Calculated properties

1. ScGaSi2O7 (space group C2): RPA@r²SCAN (remark: doubtful: the cell and its end members may not have kept one structure) enthalpy of mixing ΔH_mix from the C2/m end members Sc2Si2O7 and Ga2Si2O7 8.491 meV/atom
2. ZnInAsTe (space group R3m), (11-20) surface, 8.6 Å film: DFT (LDA) electron affinity χ 4.11 eV
3. tetragonal SrMg2InGe (space group I4mm, No. 107), (100) slab, 6.8-Å-thick slab: DFT-r2SCAN electron work function 3.49 eV
4. V6Mo (space group R-3), (11-20) surface, 5.6 Å film: DFT-HSE06 calculated E_g 0.00 eV
5. chalcopyrite copper aluminum diselenide (space group I-42d, No. 122), point defect As_Cu, 25% As substitution: DFT-r2SCAN calculated largest spacing between adjacent energy levels near the Fermi level 0.835 eV, calculated energy separation between the highest filled and lowest empty states 0.835 eV; vs experiment: undoped CuAlSe2 (I-42d): band gap 2.67 eV (direct)
6. monoclinic In4Ga2PAs5 (space group Pm, No. 6), point defect In_Ga^{0} (site 1 of 2), supercell size: 24 atoms, reference: pure elements: mBEEF (remark: doubtful: it includes the strain energy of another functional's geometry) E_form 0.18 eV
7. Cu2Ta3NbSb6 (space group Fmm2): DFT-r2SCAN volume per atom 19.7 Å^3/atom
8. NiSi2 (space group Fm-3m), Ir substituting for Si, 1 in 16: SCAN density of states within about 0.4 eV of the Fermi energy 0.304 states/eV per atom
9. monoclinic CdSn2I6 (space group C2/m, No. 12), 2D sheet, 1L nanosheet: HSE12s calculated E_g 2.65 eV
10. tetragonal CaYRh4Ge4 (space group P4/mmm, No. 123), point defect Sc_Y, substituted fraction x = 1/4: PET-OMAD-S (machine-learned potential) substitution energy 0.72 eV
11. monoclinic TaMo (space group C2/m, No. 12), (100) slab, 11.9-Å-thick slab: r²SCAN+SOC (remark: doubtful: it includes the strain energy of another functional's geometry) surface energy 3.14 J/m^2
12. tetragonal LaIr2Ga2 (space group I4/mmm, No. 139), point defect V_Ga^{0}, supercell size: 25 atoms, reference: pure elements: DFT-r2SCAN E_form 3.04 eV